β-Ga2O3, F-Be pair (FO–BeGa), charge +1, spin 1/2, on the Ga site with 4 O at a mean 1.84 Å and the O site with 3 Ga at a mean 1.91 Å, about C1 symmetry, nucleus: Ga with 4 O at 1.83 to 1.87 Å, 3.25 Å from the atom with the most spin; PBEsol on HSE06 geometries; e²qQ/h for ⁶⁹Ga 20.1 MHz; Voronoi spin population of the atom -0.001 electrons
wurtzite GaN (P6_3mc), Cd-Cd pair (CdGa–CdGa), charge -1, spin 1/2, about Cs symmetry, nucleus: Ga with 4 N at 1.92 to 1.96 Å, 5.04 Å from the atom with the most spin, mean of 2 alike; PBEsol on HSE06 geometries; e²qQ/h for ⁶⁹Ga -6.83 MHz; Voronoi spin population of the atom 0.002 electrons